First-principles data

Calculations on In5AlN2Sb4 in Pm with DFT (r2SCAN) yield a mean separation ⟨d⟩ between nitrogen and its 4 closest neighbors of 2.267 angstrom.
Calculations on InGa2AlP3N in Pm with DFT (PBEsol) yield a mean separation ⟨d⟩ between nitrogen and its 4 closest neighbors of 2.090 angstrom and a mean separation ⟨d⟩ between phosphorus and its 4 closest neighbors of 2.379 angstrom.